DFT results

At the OFR2 level, Zr6B2CS3 (space group P-1) shows a DOS within ~0.4 eV of E_F of 0.335 states/eV per atom.

According to HSE, tin-site bismuth (Bi_Sn) (site 1 of 3) in Ca2IrPd3Sn4 (space group P-4m2) (1 in every 16 substituted) has a DOS within ~0.4 eV of E_F of 0.381 states/eV per atom.

According to LDA, Sc4SbBi3 (space group P2/c) has a DOS within ~0.4 eV of E_F of 0.239 states/eV per atom.

At the SOGGA11 level, S substituting for N in YTaN2 (space group R-3m) (1 in 14) shows a DOS within ~0.4 eV of E_F of 0.340 states/eV per atom.

According to r²SCAN, a neutral gallium vacancy (V_Ga) in CaYPd4Ga2 (space group P-6m2) (32 atoms per supercell) has a DOS within ~0.4 eV of E_F of 0.455 states/eV per atom.

At the TPSS level, WMo2Al (space group Fm-3m) shows a DOS within ~0.4 eV of E_F of 0.848 states/eV per atom.

According to r²SCAN, arsenic-site germanium (Ge_As) in Ta4C2SbAs (space group P-6m2) (1 in every 4 substituted) has a DOS within ~0.4 eV of E_F of 0.348 states/eV per atom.

At the TM level, TiMnFe4 (space group F-43m) (remark: doubtful) shows a DOS within ~0.4 eV of E_F of 0.760 states/eV per atom, an electron spin polarization in an energy window around E_F of 18.74 % and a maximum local spin moment of 3.295 Bohr magnetons.